{"compound": "gas-phase reaction [AlCl2(NH2)]2 → 2 AlCl2(NH2)", "method": "ωB97M-V//PBE0-D3(BJ)", "remark": "not checked against measurements", "heat of dissociation at 298 K [kJ mol⁻¹]": 275.5, "reaction Gibbs energy, Δ_rG, at T = 298 K and p = 1 bar [kJ mol⁻¹]": 214, "reaction Gibbs energy, Δ_rG, at T = 500 K and p = 1 bar [kJ mol⁻¹]": 169, "reaction Gibbs energy, Δ_rG, at T = 700 K and p = 1 bar [kJ mol⁻¹]": 124}
{"compound": "polar orthorhombic (Pca21) Hf0.5Zr0.5O2 with S on 3.12% of the anion sites", "system": "fully relaxed, one Hf16Zr16O62S2 SQS, uniform shift-across (SA) switching path through Pbcm, O passing through the cation planes", "method": "r2SCAN+rVV10", "remark": "not checked against measurements", "energy barrier for polarization reversal [meV per formula unit]": 103.5, "energy of the polarization-reversed state with respect to the starting state, for a fixed dopant arrangement [meV per formula unit]": 1.4, "spontaneous polarisation along c, taken as half the switched charge [μC/cm²]": 59.5}
{"compound": "a single Mo adatom on Co(0001) with W in a quarter of its top layer", "method": "r2SCAN+rVV10", "remark": "not checked against measurements; the added element's arrangement is assumed", "lowest hopping diffusion barrier [eV]": 0.296}
{"compound": "reaction CHCH(O)CHC* + O* → CCHCH(C)O* + OH* on the Ru(0001) surface", "method": "harmonic transition-state theory on rev-vdW-DF2", "remark": "this method missed its lab check on barriers", "log10 of the forward rate coefficient in s⁻¹ per surface site at 200 °C, for unit coverages of the reactants": -2.2, "log10 of the forward rate coefficient in s⁻¹ per surface site at 300 °C, for unit coverages of the reactants": 0.6, "log10 of the forward rate coefficient in s⁻¹ per surface site at 400 °C, for unit coverages of the reactants": 2.5, "log10 of the reverse reaction rate per site in s⁻¹ at unit coverages and 300 °C": 4.2}
{"compound": "baddeleyite-type HfO2", "system": "point defect Se_O, O site, CN = 4 (Hf), d_avg = 2.20 Å, M = 0 μB (q = +4), 1 μB (q = +3), metastable at q = +3", "method": "r2SCAN meta-GGA", "remark": "it has rearranged away from the named sites; one charge is never the lowest (negative U); such values missed their lab check", "PL FWHM (0 K, electron capture, initial charge +4) [eV]": 0.56}
{"compound": "one additional O atom incorporated in an amorphous WN matrix", "system": "in one simulation cell, at the energetically most favorable site, 1.99, 2.11, 2.17 and 2.18 Å from neighboring W atoms", "method": "r2SCAN meta-GGA", "remark": "a learned potential made the glass", "frequency of the lowest of three localized O vibrations with the host held fixed [cm^-1]": 397, "O vibrational frequency (host atoms fixed, middle of three modes) [cm^-1]": 508, "O vibrational frequency (frozen host, highest of three modes) [cm^-1]": 628}
{"compound": "amorphous indium gallium zinc oxide with an atomic ratio of In:Ga:Zn = 2:1:2", "system": "In atom (bonded to 5 O at 2.09 to 2.24 Å), melt-quench model no. 3, without defects", "method": "HSE06 on r2SCAN geometries", "remark": "such values missed their lab check, which had only other elements; a learned potential made the glass", "indium-115 quadrupolar coupling C_Q [MHz]": -175}
{"compound": "polar Pca2₁ HfO2 containing Co on 3.12% of cation sites together with compensating O-site vacancies on 1.56% of O sites", "system": "stress-free, Hf31CoO63 SQS supercell, one configuration", "method": "HSE06 on r2SCAN+rVV10 geometries", "remark": "not checked against measurements", "calculated band gap (counting any defect levels) [eV]": 4.38}
{"compound": "amorphous indium gallium zinc oxide with an atomic ratio of In:Ga:Zn = 1:1:4", "system": "Zn atom (bonded to 4 O; 3.60 Å from the defect) at an O vacancy holding one H (charge -1; as H on metal; the missing O was bonded to 4 Zn; nearest metals Zn at 1.1 Å, Zn at 1.6 Å, Zn at 2.2 Å, Zn at 3.2 Å and Zn at 3.3 Å)", "method": "LAK on r2SCAN geometries", "remark": "such values missed their lab check; a learned potential made the glass; metals trap two of the electrons, and in HSE06 such forms are almost never as stable as charge +1; includes a lasting rearrangement of the glass; the sign means little, as η is near 1", "QCC C_Q for Zn-67 [MHz]": 28.3}
{"compound": "the gas-phase ion-pair formation e⁻ + SnMe(NMe2) → SnMe⁺ + NMe2⁻ + e⁻", "method": "r2SCAN-D4//ωB97X-D3(BJ)", "remark": "not checked against measurements", "thermodynamic threshold (T = 0 K) [eV]": 9.04}
{"compound": "Al–Cl pair (neutral atoms, isolated)", "system": "lowest state found, V(r)/(Z_1Z_2e²/4πε_0r)", "method": "scalar-relativistic r2SCAN", "remark": "not checked against measurements", "screening function φ(0.125 Å)": 0.437, "screening function φ(0.15 Å)": 0.385, "screening function φ(0.2 Å)": 0.298, "screening function φ(0.25 Å)": 0.234, "screening function φ(0.3 Å)": 0.189, "screening function φ(0.35 Å)": 0.158}
{"compound": "Ba–Ir pair (neutral atoms, isolated)", "system": "lowest electronic state found, head-on collision, vs. center-of-mass energy", "method": "scalar-relativistic PBE0", "remark": "not checked against measurements; lacks spin-orbit coupling, which matters here", "distance of closest approach r_0 at E = 1 eV [Å]": 1.840, "distance of closest approach r_0 at E = 3 eV [Å]": 1.783, "distance of closest approach r_0 at E = 10 eV [Å]": 1.660, "distance of closest approach r_0 at E = 30 eV [Å]": 1.487, "distance of closest approach r_0 at E = 100 eV [Å]": 1.250}
{"compound": "ZnTe", "space_group": "F-43m", "system": "Li interstitial at the (111) intrinsic stacking fault, charge state +1", "method": "HSE06 on r2SCAN geometries", "remark": "not checked against measurements", "minimum segregation energy over sites in the planar fault, for the side of the polar fault on which the defect has the lower energy, negative if bound to the fault [eV]": -0.032}
{"compound": "adsorbed PH3 on fluorinated bixbyite-phase In2O3(111) with a bridging F density of 3.4 nm⁻²", "system": "associative (non-dissociative) adsorption at 0.56 nm⁻²", "method": "r2SCAN+rVV10", "Bader charge on the adsorbate (net, positive for electron loss) [e]": 0.17, "ΔE_vac on adsorption [eV]": -0.43}
{"compound": "YPtSi", "space_group": "Pnma", "system": "r2SCAN-optimized geometry with lattice parameters b < a < c", "method": "LAK + Boltzmann transport with a constant relaxation time", "remark": "the same calculation in r2SCAN missed its lab check on Hall coefficients for a constant mean free path; a component's sign depends on the scattering that is assumed; so anisotropic that a polycrystal's value can lie far from the mean", "ordinary Hall coefficient for B ∥ a and ω_cτ ≪ 1 at 295 K (R_H < 0 for electrons) [×10⁻¹⁰ m³/C]": 6.84, "ordinary R_H at 295 K (H ∥ b, low-field limit, negative if electron-like) [×10⁻¹⁰ m³/C]": 0.650, "normal Hall coefficient at 295 K in a weak magnetic field parallel to c (negative for n-type conduction) [×10⁻¹⁰ m³/C]": 4.19, "ordinary ⟨R_H⟩ (295 K, B → 0, orientation average) [×10⁻¹⁰ m³/C]": 3.89}
{"compound": "an isolated pair of neutral Mn and Rb atoms", "system": "lowest electronic state found, the interaction energy over the bare nuclei's repulsion", "method": "scalar-relativistic r2SCAN", "remark": "not checked against measurements", "screening function φ(0.25 Å)": 0.180, "screening function φ(0.3 Å)": 0.143, "screening function φ(0.35 Å)": 0.112, "screening function φ(0.4 Å)": 0.0877, "screening function φ(0.45 Å)": 0.0702, "screening function φ(0.5 Å)": 0.0574}
{"compound": "a-InGaZnO4 functionalized with OH at 6.9 groups/nm²", "system": "surface Ga atom (bonded to 5 O; 4.4 Å below the adsorbate-free surface's top heavy atom) beside reacted SiH2I2 (split into SiH2 (on O), I (on Zn) and I (on In)), surface coverage 0.86 nm⁻²", "method": "r2SCAN ΔSCF on r2SCAN+rVV10 geometries", "remark": "its lab check passed, but had no case like this; one small patch, and a learned potential made the glass; the surface is metastable, as it has a lower form; its calibration, in a metal, may not carry over; other products may be lower", "Ga 2p3/2 binding energy (referenced to the vacuum level of the adsorbate-free surface, calibrated to one measured line) [eV]": 1121.95}
{"compound": "an O vacancy in amorphous Ga2O3", "system": "180-atom sample no. 3", "method": "HSE06 (relaxed in HSE06) + transition-state theory with r2SCAN prefactors", "remark": "a learned potential made the glass; not checked against measurements", "defect diffusivity at 100 °C in charge state +2, as log10(D in cm²/s)": -23.5, "defect diffusivity at 200 °C in charge state +2, as log10(D in cm²/s)": -19.0, "defect diffusivity at 300 °C in charge state +2, as log10(D in cm²/s)": -16.0, "defect diffusivity at 400 °C in charge state +2, as log10(D in cm²/s)": -13.9}
{"compound": "C", "space_group": "Fd-3m", "system": "point defect Cu_C, best-case growth conditions for incorporation, μ_Cu = 0 eV and μ_C = 0.12 eV with the elemental standard states as zero", "method": "r2SCAN with HSE06 band edges", "remark": "not converged with the cell's size; an unsure finite-size correction; not checked against measurements", "charge-state -3 formation energy (E_F at the VB maximum) [eV]": 22.06}
{"compound": "zincblende Si0.5Ge0.5", "system": "interstitial B diffusion, an ordered alloy, path: the lowest for long-range travel, charge +1", "method": "r2SCAN meta-GGA", "remark": "not checked against measurements", "activation barrier for hopping [eV]": 0.68}
{"compound": "amorphous TiO2 with 4.1 OH per 100 Å² of surface", "system": "reaction O-H* + RuCpEt(CO)2 → O-Ru(C5H5)(CO)2* + C2H6 (RuCpEt(CO)2 = dicarbonyl(cyclopentadienyl)(ethyl)ruthenium), 1.46 nm² supercell", "method": "ωB97M-V//r2SCAN+rVV10", "remark": "not checked against measurements; one patch of a glass that a learned potential made", "energy change of reaction from isolated reactants to adsorbed products [eV]": -1.58, "energy of the separated products relative to the separated reactants [eV]": -1.23, "E_des of the gaseous product [eV]": 0.35}
{"compound": "AlN", "space_group": "P6_3mc", "system": "(01-12) cleavage, wurtzite structure, a corrugated cut whose sides interlock by 0.61 Å, with N outermost on both sides", "method": "r2SCAN meta-GGA", "remark": "this cut was chosen for its relaxed work, and a flat one may break fewer bonds", "unrelaxed E_sep (opening δ = 0.15 Å) [J m-2]": 0.238, "unrelaxed E_sep (opening δ = 0.3 Å) [J m-2]": 0.828, "unrelaxed E_sep (opening δ = 0.45 Å) [J m-2]": 1.622, "unrelaxed E_sep (opening δ = 0.6 Å) [J m-2]": 2.515, "unrelaxed E_sep (opening δ = 0.66 Å) [J m-2]": 2.882, "unrelaxed E_sep (opening δ = 0.8 Å) [J m-2]": 3.733}
{"compound": "OH-terminated α-cristobalite SiO2(101), 4.9 single SiOH/nm²", "system": "reaction O-Hf(OMe)3* → O-HfH(OMe)2* + H2C=O (β-hydride elimination; following O-H* + Hf(OMe)4 → O-Hf(OMe)3* + MeOH; the grafted Hf is bonded to one O and one OH of the surface), 1.63 nm² surface cell", "method": "r2SCAN+rVV10", "remark": "the saddle may be that of another motion", "d(Hf–H) at the TS (bond formed) [Å]": 1.88, "TS bond length of the C–H bond that is cleaved [Å]": 2.50, "TS bond length of the Hf–O bond that is cleaved [Å]": 2.38, "lower bound on the TS imaginary frequency [cm^-1]": 206}
{"compound": "aqueous conversion of [Ta(C4H4O6)(OH)3(H2O)] (distorted octahedral, singlet, ligand bound by 1 alcohol O and 1 carboxyl O, protonated at alcohol O and carboxyl O) to [Ta(C4H3O6)(OH)2(H2O)] (octahedral, singlet, ligand bound by 1 alcohol O and 2 carboxyl O, protonated at alcohol O)", "system": "balanced by liquid water; ligand, in any protonation state: L-tartrate", "method": "r2SCAN-D4/SMD//B3LYP-D4 with no outer waters", "remark": "not checked against measurements", "ΔG°(25 °C) [kJ mol⁻¹]": 38.5}
{"compound": "hydrogen-terminated silicon (110) with one hydrogen atom on every surface atom", "system": "gain peak (mostly the Si-H stretch of SiH bonded to three Si) in the infrared difference spectrum (after less before, reacting groups only, field normal to the surface, 20 cm-1 line width) of the step Si-H* + MoO2Cl2 → Si-MoO2Cl* + HCl, cell area 1.3 nm²", "method": "r2SCAN+rVV10", "remark": "the product may have lower forms", "harmonic wavenumber [cm^-1]": 2179}
{"compound": "Lu3Ni2Ge3", "space_group": "Cmcm", "system": "r²SCAN geometry, a < b < c setting", "method": "r2SCAN + Boltzmann transport with a constant mean free path", "remark": "not checked against measurements", "transverse Lorentz-force magnetoresistance Δρ/ρ (mean over three axes, B × MFP = 100 T nm) [%]": 1.2, "transverse Lorentz-force magnetoresistance Δρ/ρ (mean over three axes, B × MFP = 1000 T nm) [%]": 31, "relative resistivity change from orbital motion in a longitudinal magnetic field, averaged over three axes at Bℓ = 100 T nm [%]": 0.35, "relative resistivity change from orbital motion in a longitudinal magnetic field, averaged over three axes at Bℓ = 1000 T nm [%]": 6.3}
{"compound": "the reaction Rh(Me-amd)(CO)2(g) + 5/2 O3(g) → Rh(s) + 2 HCN(g) + 3 CO(g) + 5/2 O2(g) + CH4(g) + 3/2 H2O(g)", "system": "Me-amd: N,N'-dimethylacetamidinate", "method": "ωB97M(2) with measured sublimation enthalpies", "remark": "the same calculation in ωB97M-V missed its lab check", "ΔH_r at 298 K [eV]": -7.17}
{"compound": "CaRhSn2", "space_group": "Cmcm", "system": "relaxed using the r2SCAN functional, a the shortest axis and b the longest", "method": "r2SCAN + Boltzmann transport with a constant relaxation time", "remark": "this method missed its lab check on Hall coefficients for a constant mean free path; a component's sign depends on the scattering that is assumed", "ordinary Hall coefficient for B ∥ a and ω_cτ ≪ 1 at 295 K (R_H < 0 for electrons) [×10⁻¹⁰ m³/C]": 2.10, "ordinary R_H at 295 K (H ∥ b, low-field limit, negative if electron-like) [×10⁻¹⁰ m³/C]": 5.41, "normal Hall coefficient at 295 K in a weak magnetic field parallel to c (negative for n-type conduction) [×10⁻¹⁰ m³/C]": 3.61, "ordinary ⟨R_H⟩ (295 K, B → 0, orientation average) [×10⁻¹⁰ m³/C]": 3.71}
{"compound": "B4-type AlN with 16.7% of its cation sites occupied by Sc, columnar dopant ordering along the c axis", "system": "σ = 0, Al40Sc8N48 cell, uniform +P → layered hexagonal → −P switching", "method": "r2SCAN meta-GGA", "remark": "not checked against measurements", "energy barrier for polarization reversal [meV per formula unit]": 176.6, "energy of the polarization-reversed state with respect to the starting state, for a fixed dopant arrangement [meV per formula unit]": 0.0}
{"compound": "rutile SnO2", "space_group": "P4_2/mnm", "system": "N_O–F_O center, charge 0, atom: F with 3 Sn at 2.11 to 2.27 Å and 1 N at 2.68 Å, part of the defect", "method": "r2SCAN meta-GGA", "net Bader charge on F in the ground state [e]": -0.80}
{"compound": "amorphous-phase Si2N2O", "system": "reaction Si-O + NH3 → Si-NH2 + H-O of one molecule with one Si-O bond, one site picked for a low-lying TS, d(Si–O) = 1.63 Å, ∠Si–O–Si = 122°, attacked Si bound to 3 O + 1 N, leaving O to 2 Si", "method": "r2SCAN on r2SCAN+rVV10 geometries", "remark": "barely checked against measurements; a learned potential made the glass; probably about 0.2 eV too low, to judge by coupled cluster on molecules; the attacked bond doesn't fully break", "transition-state energy relative to the gas-phase molecule and pristine glass [eV]": 0.75, "barrier height from the molecule's lowest-energy configuration adjacent to the bond [eV]": 1.45}
{"compound": "the gas-phase dissociative ionization e⁻ + FeI2(CO) → FeI2 + CO⁺ + 2 e⁻", "method": "CCSD(T)//ωB97X-D3(BJ)", "remark": "not checked against measurements", "thermodynamic threshold (T = 0 K) [eV]": 14.58}